Calculated properties

Li<sub>6</sub>P<sub>2</sub>Te<sub>7</sub>Se (Pm)
functional: PET-OMat-S (machine-learned potential)
volume: 29.4 Å³/atom

Ti<sub>3</sub>Pt<sub>2</sub>NiSi<sub>3</sub> (P3m1)
functional: HSE06
calculated band gap: 1.34 eV

Sc<sub>4</sub>ZrCu (P4/mmm), Sc<sub>Zr</sub><sup>×</sup> defect, periodic cell with 24 atoms
functional: PBEsol
density of states within about 0.4 eV of the Fermi level: 1.371 states/eV per atom

TiVMoCo(1 1 0) surface (P4mm), 10.6 Å slab
functional: r2SCAN
density of states within about 0.2 eV of the Fermi level: 0.964 states/eV per atom

Au3In3Sb (R-3), (0001) surface, 11.2 Å film
functional: HSEsol
remark: doubtful
density of states within about 0.2 eV of the Fermi level: 0.329 states/eV per atom

SnSiGe<sub>2</sub> (P-4m2), V<sub>Sn</sub><sup>×</sup> defect, vs. pure elements, 32 atoms/cell
functional: rev-vdW-DF2
remark: doubtful: it includes the strain energy of another functional's geometry
formation energy: 1.37 eV

CaO<sub>3</sub> (Aea2)
functional: r2SCAN
formation energy: -1.58 eV/atom

MnV<sub>2</sub>Co<sub>6</sub>Ge<sub>3</sub> (Immm)
functional: SevenNet-0 (machine-learned potential)
highest zone-centre vibration of the computed cell: 260.2 cm⁻¹

Ca2RhGeSn (C2/m), neutral Ge vacancy, 30-atom cell, from the pure elements
functional: BLYP
remark: doubtful: it includes the strain energy of another functional's geometry
formation energy: 1.77 eV

Pd<sub>8</sub>Si<sub>2</sub>P (P-1), Pd<sub>Si</sub><sup>×</sup> defect, vs. pure elements, 33 atoms/cell
functional: r2SCAN
formation energy: 2.94 eV

W<sub>7</sub>Ag(0 1 0) surface (Cmmm), 4.4 Å slab
functional: HSE06
work function: 4.60 eV

LaYCu<sub>2</sub>Si<sub>2</sub>(11-20) surface (P-3m1), 6.2 Å slab
functional: HSE12s+SOC
remark: doubtful: the cells may differ in a second way, such as a distortion that only some of them made, so their differences needn't come from the stated change
work function: 3.84 eV

YRh<sub>2</sub>Zn<sub>4</sub>(1 0 0) surface (P4<sub>2</sub>/mnm), 3.7 Å slab
functional: HSE06
density of states within about 0.2 eV of the Fermi level: 0.292 states/eV per atom

LaCuO<sub>3</sub> (P2<sub>1</sub>/c), V<sub>O</sub><sup>×</sup> defect (site 3 of 3), vs. pure elements, 40 atoms/cell
functional: SevenNet-0+D3(BJ) (machine-learned potential)
formation energy: 0.95 eV

Cs<sub>2</sub>AlHF<sub>4</sub> (P4/mmm)
functional: LDA
volume: 18.4 Å³/atom

InI2 (Pnna), (001) surface, 5.5 Å film
functional: AM05
calculated band gap: 2.35 eV

InCu<sub>7</sub>O<sub>4</sub> (C2/m)
functional: PBEsol
formation energy: -0.42 eV/atom

Sr<sub>2</sub>Zn<sub>7</sub>In (P-4m2), V<sub>Sr</sub><sup>×</sup> defect, vs. pure elements, 30 atoms/cell
functional: r²SCAN+D4
formation energy: 3.34 eV

Co<sub>2</sub>ZrGe<sub>2</sub> (I4/mmm)
functional: r²SCAN+rVV10
volume: 14.2 Å³/atom

Pt<sub>2</sub>NiSi<sub>4</sub>(11-20) surface (R-3m), 3.8 Å slab
functional: r2SCAN
density of states within about 0.2 eV of the Fermi level: 0.316 states/eV per atom

Hf<sub>3</sub>ZrC<sub>2</sub>N<sub>2</sub>(0 1 0) surface (C2/m), 8.1 Å slab
functional: LDA
work function: 3.16 eV

Pd<sub>5</sub>Te(0 1 0) surface (C2/m), 11.9 Å slab
functional: r2SCAN
density of states within about 0.2 eV of the Fermi level: 0.589 states/eV per atom

Hf<sub>2</sub>CSb (P6<sub>3</sub>/mmc), V<sub>C</sub><sup>×</sup> defect, vs. pure elements, 32 atoms/cell
functional: HSE06
remark: doubtful: it includes the strain energy of another functional's geometry
formation energy: 3.15 eV

WTi<sub>3</sub>Mo<sub>2</sub>C<sub>6</sub>(1 0 0) surface (C2/m), 9.2 Å slab
functional: r²SCAN+SOC
work function: 3.93 eV

Mg<sub>2</sub>Al<sub>4</sub>Ti<sub>2</sub>SO<sub>11</sub> (P1), near configuration
functional: HSE06
remark: doubtful: the reference from which the result counts may be unsound
interaction energy of the pair (negative for attraction): -0.851 eV

In<sub>2</sub>AuCoSb<sub>2</sub>, film with its surfaces parallel to the (11-20) planes, approximately 9 Å thick, indexed in the ordered unit cell, with Ag on the outermost In sites
functional: r2SCAN
density of states within about 0.2 eV of the Fermi level: 0.501 states/eV per atom
spin polarisation near the Fermi level: 0.89 %
largest spin moment on one atom: 1.779 μB

SrNi<sub>2</sub>Al<sub>9</sub> (P6/mmm), V<sub>Ni</sub><sup>×</sup> defect, vs. pure elements, 24 atoms/cell
functional: r2SCAN
formation energy: 2.08 eV

Cu<sub>4</sub>PbGeS<sub>4</sub>Se<sub>2</sub> (Cm)
functional: LDA
remark: doubtful: it includes the strain energy of another functional's geometry
energy of mixing from Cu2GeS2Se and Cu2PbS2Se in the Imm2 structure: 13.07 meV/atom

Sc7TiMo2Al6 (C2)
functional: r2SCAN
calculated band gap: 0.00 eV

beta-LiPb (Pm-3m)
functional: optB88-vdW
density of states within about 0.4 eV of the Fermi level: 0.362 states/eV per atom

NbRhNi (Amm2)
functional: MACE-MPA-0 (machine-learned potential)
shear modulus (Hill average): 71.49 GPa
Young's modulus (Hill average): 192.3 GPa
Poisson's ratio (Hill average): 0.345

Ti<sub>2</sub>GaC MAX phase(11-20) surface, 4.6 Å slab
functional: PET-MAD-S 1.6 (machine-learned potential)
surface energy: 2.54 J/m2